DFT results

At the ωB97M-V/SMD//B3LYP-D4 level, the second transition state in the aqueous oxidation of the Si-Ge bond of SiH(OH)2-GeH3 (a cluster model of SiGe) by HO2⁻ (3 further explicit waters, etchant at 1 mol/L, multistep oxidation; at this point: Ge-O forms, Si-Ge breaks, O-O breaks and H transfer) shows a Si-Ge Wiberg bond order (bond to the leaving group) of 0.57, an intrinsic atomic orbital charge on the central Si of 1.42 e and an intrinsic atomic orbital charge on the leaving Ge of 0.02 e.

At the PBEsol level, the band of the antisymmetric Ge-H stretch of GeH2 bonded to two Ge (2 modes per cell) at the reacting site before the step H* + H* → H2(g) (with both atoms from the first of two neighbouring top atoms that aren't dimerised (GeH-H and GeH-H); each site atom also has an outer H) on H-terminated Ge(001)-(2×1) (lateral cell size 2.6 nm²) shows a mean length of the stretching bonds of 1.544 Å.

At the ωB97X-D3(BJ) level, gaseous Mo(NtBu)H⁺ (triplet, cation of: (tert-butylimido)hydridomolybdenum) shows a Mo-N distance of 1.652 Å, a Mo-H distance (center to ligand) of 1.676 Å and a H-Mo-N angle of 92 degrees.

According to r²SCAN-D4/SMD//B3LYP-D4, the aqueous-phase reaction of HF plus H₃O⁺ with the yttrium silicate model cluster Y(OH)₂(H₂O)–OSi(OH)₃ that breaks the Y–O bond (route starting with metal binding of the new group, in 1 M pre-associated etchant with 3 extra explicit solvent waters) (remark: this method missed its lab check; the metal has fewer neighbors than in many solids, so may react far more easily than its film; the metal may hold too few waters; ωB97M-V's barriers on metals are below measured ones; forms with a further bridge, which can be much lower, were left out) has a Gibbs energy barrier at 25 °C (largest rise from the reactants or any minimum reached first) of 45.9 kJ/mol and a log10 of the Eyring rate per bond in s⁻¹ (25 °C, 1 mol/L of preassociated etchant) of 4.8.

According to optB88-vdW//rev-vdW-DF2, the bond scission of adsorbed PH₂ that gives PH* and H* on rhodium (211) (remark: not checked against measurements) has a reaction energy (each species adsorbed separately) of -1.21 eV.

At the ωB97M-V//r²SCAN+rVV10 level, the reaction SiCl2(g) + Cl* → SiCl3* (insertion in a surface bond) at a surface Si atom on Cl-passivated Si(001)-(2×1) with one C atom immediately below the reaction site (2.36 nm² slab cell) (remark: not checked against measurements) shows an adsorption energy before reaction (negative if bound) of -0.35 eV and a reaction energy (from the separated reactants to the product) of -1.19 eV.

According to rev-vdW-DF2, the reaction SiHCl* → SiH* + Cl* on Si-terminated HfSi(210) (axes b < c < a) (remark: not checked against measurements) has a reaction energy (each species adsorbed separately) of -0.16 eV.

At the PBEsol ΔSCF on r²SCAN+rVV10 geometries level, a surface Zr atom (bonded to 7 O; 1.5 Å below the adsorbate-free surface's top heavy atom) beside reacted benzotriazole (split into C6H4N3 (on Zr) and H (on O)) on (1̄11)-oriented monoclinic ZrO₂ after surface hydroxylation (4.5 × 10¹⁴ OH/cm² in bridging sites) (0.75 nm⁻² coverage) (remark: its lab check passed, but had no case like this; its calibration, in a metal, may not carry over; other products may be lower; less sure for a transition metal in a compound) shows a core-level Zr 3d5/2 binding energy (from the vacuum level of the adsorbate-free surface, calibrated to one measured line) of 185.56 eV.

At the HSE06 level, an Ga3≡N• dangling bond near the Al₂O₃/GaN(0001) interface (1.1 Å into the GaN from interface 2, the N face, (000-1), of GaN against Al2O3, total charge 0, reaction: N• + H2 → N-H + H) (remark: one path at one site in one model; the released atom ends up bonded, not free; not checked against measurements) shows an energy of the final state relative to the neutral dangling bond alone and H2 in the gas of -0.16 eV and a reaction energy from separated reactants to separated products of -0.32 eV.

At the r²SCAN+rVV10 level, one Mg atom on a substrate-free InSe single layer with an isolated Se vacancy in the uppermost Se plane (remark: not checked against measurements; leaving the opening costs more; a lower state that displaces an atom of the sheet isn't counted) shows a barrier to pass through the sheet from its deepest site of 1.00 eV.

According to harmonic transition-state theory on optB88-vdW//rev-vdW-DF2, the bond scission of adsorbed SiCl₂CH₃ that gives SiClCH₃* and Cl* on tungsten (110) (remark: the same calculation in rev-vdW-DF2 missed its lab check on barriers; further bonds break past the saddle) has a log10 of the forward rate constant in s⁻¹ (200 °C) of 12.3, a log10 of the forward rate constant in s⁻¹ (300 °C) of 12.4, a log10 of the forward rate constant in s⁻¹ (400 °C) of 12.5 and a log10 of the backward rate constant in s⁻¹ (300 °C, per site at unit coverages) of 9.5.

At the r²SCAN+rVV10 level, Hf(OEt)4 adsorbed on Si(100)-(2×1), with one H on each dimer atom (non-dissociative adsorption, θ = 0.42 nm⁻²) shows a deformation energy of the surface of 0.02 eV, a deformation energy of the adsorbate of 0.05 eV, an interaction energy of the deformed adsorbate and surface of -0.72 eV and a nonlocal dispersion term of the adsorption energy of -0.53 eV.

At the r²SCAN + T-matrix and Boltzmann transport level, Ga incorporated on the In sublattice in zinc-blende InP (charge q = 0, n_def = 1×10²⁰ cm⁻³) (remark: this method missed its lab check) shows a mean phonon-defect scattering rate from the mass change alone (0.5 THz) of 0.0078 ns⁻¹, a mean phonon-defect scattering rate from the mass change alone (1 THz) of 0.16 ns⁻¹, a mean phonon-defect scattering rate from the mass change alone (1.5 THz) of 1.4 ns⁻¹, a mean phonon-defect scattering rate from the mass change alone (2 THz) of 9.6 ns⁻¹ and a mean phonon-defect scattering rate from the mass change alone (3 THz) of 44 ns⁻¹.

At the LC-ωPBE-D3(BJ)/SMD//B3LYP-D4 level, the reaction of aqueous HF₂⁻ with the arsenic-doped oxide model cluster SiF₃-OAs(OH)₂ that breaks the Si–O bond (3 additional explicit water molecules, 1 M etchant, associative mechanism) (remark: this method missed its lab check; in ωB97M-V/SMD it lies below a neighboring minimum, so is no barrier from that side) shows a Gibbs energy of the fifth transition state relative to the separated reactants (3 H transfers, 25 °C) of -23.4 kJ/mol.

According to ωB97M-V//ωB97X-D3(BJ), the gas-phase DI channel e⁻ + YCl₃(NH₃) → 2e⁻ + YCl₂(NH₃)⁺ + Cl (remark: not checked against measurements) has a thermochemical threshold energy at 0 K of 11.28 eV.

According to LDA, P21/c HfO₂ co-doped with 6.25% Y and 3.12% Si on the cation sublattice, charge-compensated by vacancies on 1.56% of O sites (zero pressure, one Hf₂₉Y₂SiO₆₃ SQS) (remark: not checked against measurements) has a shortest edge of the pseudocubic cell of 5.069 Å, a middle edge of the pseudocubic cell of 5.139 Å and a longest edge of the pseudocubic cell of 5.248 Å.

At the r²SCAN on r²SCAN+rVV10 geometries level, an N atom (in C6H18HfN3; bonded to 2 C and Hf, and to Hf of the surface) of the adsorbed product of the step O-H* + Hf(NMe2)4 → O-Hf(NMe2)3* + HNMe2 on amorphous HfO₂ surface with OH at an areal density of 6.7 nm⁻² (0.84 nm⁻² coverage) (remark: one small patch, and a learned potential made the glass; the product may have lower forms) shows a Bader charge of N (ground state) of -1.30 e, a Bader charge of N (with the core hole, counting its charge) of -1.22 e and an adsorbate's gain of Bader electrons with the core hole (which overstates the charge transfer) of 0.20.

At the PBEsol (partly with r²SCAN force constants) + T-matrix and Boltzmann transport level, Ta incorporated on the Al sublattice in B3 AlAs (1×10^20 uncharged defects per cm³, each with 2 unpaired electrons) (remark: the same calculation in r2SCAN missed its lab check; leaves out scattering by the defect's spin or reorientation) shows a mean phonon-defect scattering rate from the mass change alone (0.5 THz) of 0.094 ns⁻¹, a mean phonon-defect scattering rate from the mass change alone (1 THz) of 2.7 ns⁻¹, a mean phonon-defect scattering rate from the mass change alone (1.5 THz) of 61 ns⁻¹, a mean phonon-defect scattering rate from the mass change alone (2 THz) of 110 ns⁻¹, a mean phonon-defect scattering rate from the mass change alone (3 THz) of 34 ns⁻¹ and a mean phonon-defect scattering rate from the mass change alone (4 THz) of 32 ns⁻¹.

At the optB88-vdW//rev-vdW-DF2 level, the dissociation of adsorbed SiHCH₂CHCH₂ into adsorbed CH₂CHCH₂ and SiH on the Si-terminated CoSi₂(111) surface (remark: the same calculation in rev-vdW-DF2 missed its lab check) shows an activation barrier from the adsorbed reactant of 0.79 eV.

According to ωB97M-V//ωB97X-D3(BJ), gaseous SbHCl⁻ (anion of: chlorohydridoantimony) has a ground-state spin multiplicity of 1.

According to ωB97M-V on a saddle from the learned potential OrbMol-v2, the gas-phase ligand exchange Ru(dmpd)2 + AlH3 → RuH(dmpd) + AlH2(dmpd) (dmpd: 2,4-dimethylpentadienyl) (remark: not checked against measurements; DFT didn't confirm this saddle) has a transition-state electronic energy relative to the separated reactants (singlet path, step 2 of 2) of -78.8 kJ/mol.

According to RPBE ΔSCF on r²SCAN+rVV10 geometries, a C atom (bonded to H and 2 C, and to Ru of the surface; one of 6 alike) of intact adsorbed benzene on Ru(0001), with a quarter layer of O in hcp hollows (2×2) (coverage 0.99 per nm²) (remark: not checked against measurements) has a core-level C 1s binding-energy shift (relative to C bonded to H and 2 C in gaseous C6H6, after adding the adsorbate-free surface's work function) of -1.04 eV.

According to B2GP-PLYP-D3(BJ)//ωB97X-D3(BJ), dissociative electron attachment to gas-phase CuFCl yielding Cl⁻ and CuF (remark: not checked against measurements) has a thermochemical threshold energy at 0 K of -1.15 eV.

At the B3LYP-D4/C-PCM with 12 explicit outer waters level, the neutral complex [Pt(OH)₂(H₂O)₂] in water (square planar, spin multiplicity 1) shows a mean bond length from Pt to hydroxide of 2.013 Å, a mean bond length from Pt to water of 2.084 Å, a mean number of hydrogen bonds donated to the outer waters of 5.7 and a mean number of hydrogen bonds accepted from the outer waters of 5.3.